{"formula": "gaseous [Au(iPr-fmd)]2", "case": "iPr-fmd: N,N'-diisopropylformamidinato", "xc": "PBE0-D3(BJ)", "Au-N distance (centre to ligand) [Å]": 2.031, "intrinsic atomic orbital charge on the central Au [e]": 0.38, "Bader charge on the central Au [e]": 0.34, "distance between the two central atoms [Å]": 2.741}